Computed values

Crystal  System  Method  Remark  Zn 1s XPS binding energy shift (initial-state approximation) referenced to the mean of all Zn sites in the defect-free film [eV]  Defect-induced initial-state shift in the Zn 1s binding energy of the same atom [eV]
low-density a-InGaZnO4 (ρ = 5.53 g/cm³)  Zn atom (bonded to 4 O; 3.60 Å from the defect) at an O vacancy holding two H (charge 0; as two H on metals; the missing O was bonded to 2 In and 1 Zn; nearest metals In at 2.0 Å, Zn at 2.1 Å, In at 2.1 Å, Zn at 3.6 Å and Zn at 3.6 Å)  r²SCAN  not checked against measurements; a learned potential made the glass; with the core hole its sign may differ  -0.29  0.04